Simulation summary

crystal  space group  system  method  remark  result
TaZrN₃ (100)  Pnma, orthorhombic  8.6 Å thick layer  r²SCAN+D3(BJ)-ATM  -  ionization potential 5.64 eV
In5P4Sb  Cm  -  DFT (PBEsol)  without LO-TO splitting  highest phonon wavenumber at q = 0 (without LO–TO splitting) 325 cm-1